Simulation summary

Q: What does PBEsol on HSE06 geometries give for a nearest-neighbor Si_N–O_i pair in β-silicon nitride (charge 0, spin 1/2, on the N site with 3 Si at a mean 1.74 Å, about C1 symmetry, nucleus: Si with 4 N at 1.72 to 1.82 Å, 3.0 Å from the atom with the most spin) (remark: this charge is never the stable one; the isotropic part lacks core polarization)?
A: The ²⁹Si a_iso is -22.3 MHz and the b(²⁹Si) (A∥ = a + 2b) is -0.65 MHz.

Q: What does DFT-HSE06 give for a nearest-neighbor Al_Si–Pt_Si pair in c-silicon (charge 0, spin 1/2, about C1 symmetry, nucleus: Si with 4 Si at 2.35 to 2.36 Å, 3.77 Å from the atom with the most spin) (remark: the isotropic part lacks core polarization)?
A: The ²⁹Si a_iso is -19.5 MHz and the b(²⁹Si) (A∥ = a + 2b) is -4.24 MHz.

Task: estimate the DFT-HSE06 result for a nearest-neighbor B_C–O_i pair in 4H-silicon carbide (4H polytype, charge +2, spin 1/2, on the quasi-cubic site of C, about Cs symmetry, nucleus: Si with 3 C at 1.84 to 1.86 Å and 1 B at 1.96 Å, 1.96 Å from the atom with the most spin, mean of 2 alike) (remark: the isotropic part lacks core polarization).
Answer: ²⁹Si a_iso -12.4 MHz and b(²⁹Si) (A∥ = a + 2b) -20.7 MHz

Task: estimate the DD-PBE0 on HSE06 geometries result for As on Si's site in alpha-quartz SiO2 in P3221 (charge 0, spin 1/2, about C2 symmetry, nucleus: Si with 4 O at 1.60 to 1.62 Å, 4.55 Å from the atom with the most spin, mean of 2 alike) (remark: this charge is never the stable one; the isotropic part lacks core polarization).
Answer: ²⁹Si a_iso 0.68 MHz and b(²⁹Si) (A∥ = a + 2b) -0.20 MHz